Calculated properties

DFT-PBEsol predicts that a single Co adatom on Ta(110) with Mn in a quarter of its top layer (remark: functionals disagree on its spin; the clean slab's structure differs between functionals; the added element's arrangement is assumed) has a dTS(ad–Ta), shortest, lowest-barrier hop of 2.29 Å, an adatom height at the transition state of the easiest hop, relative to the clean surface's outermost atom of 1.73 Å, a q_Bader at the saddle point of the easiest hop of -0.54 e and a size of the adatom's Hirshfeld spin moment at the activated state of the easiest hop of 0.99 μ_B.